Computed values

compound & space group & theory & formation enthalpy [eV per atom] \\
\hline
GdBO3 & C2/c & r2SCAN & -3.31 \\
V$_3$TiO$_8$ & P1 & r2SCAN+U & -2.65 \\
VNiRh2 & P4/mmm & r2SCAN & -0.35 \\
AuV$_6$Ge & Pm-3 & r2SCAN & -0.24 \\
Pt$_4$NiBa$_2$Ge$_3$ & P-4m2 & r2SCAN & -0.68 \\
HfTa2Nb3 & P4/mmm & r2SCAN & 0.05 \\
InNb$_5$Ta$_4$ & P4/mmm & r2SCAN & -0.01 \\
SnBiLaO$_6$ & P-31c & r2SCAN & -2.05 \\